DFT results

Calculations on Ag1 Cs2 F4 Rb1 (Immm, No. 71) with vdW-DF3-opt2 (remark: doubtful: the cell and its end members may not have kept one structure) yield an alloy formation enthalpy from the Immm parent compounds Cs<sub>3</sub>AgF<sub>4</sub> and Rb<sub>3</sub>AgF<sub>4</sub> of 16.65 meV per atom.